DFT results

perovskite-phase PbTiO3, (001) film at -1% biaxial strain, space group P4mm / r2SCAN+rVV10 (remark: not checked against measurements; functionals give different space groups) / mean distance between lead and its coordinating neighbours 2.670 Å / d_min of Pb bonds 2.529 Å / effective coordination number (ECoN) of Pb 8.7 / maximum atomic displacement of Pb relative to its ideal position 0.44 Å / mean distance between titanium and its coordinating neighbours 1.939 Å / d_min of Ti bonds 1.774 Å